{"compound": "ordered GeSe₀.₅S₀.₅", "space_group": "Pmc2₁, no. 26", "method": "AMSET (r²SCAN's bands fitted to HSE06's, with spin-orbit coupling)", "POP share of the total electron scattering rate at 300 K (pure crystal) [%]": 82, "AMSET n-type PF_best/PF_worst at 300 K and the optimal doping for the best axis": 5.1, "AMSET power factor at 300 K and optimal electron doping along the most favourable axis [μW/(cm K²)]": 42.3, "n-type electrical conductivity from AMSET at a carrier density of 10¹⁹ cm⁻³ and T = 300 K [S/cm]": 299, "electron drift mobility μ computed using AMSET at a carrier density of 10¹⁹ cm⁻³ and 300 K [cm2/V·s]": 187}